Computed values

Q: What does rev-vdW-DF2 give for the reaction CO* → C* + O* on Al/Co-terminated CoAl(110) precovered with 6.6 O per nm² (0.91 nm² surface supercell)?
A: The length of the breaking C-O bond in the transition state is 1.74 angstrom, the absolute value of the transition-state imaginary frequency, frozen slab is 409 1/cm, the transition-state net Bader charge of the adsorbate is -1.99 e and the E_ZPE(TS) − E_ZPE(IS) is -0.07 eV.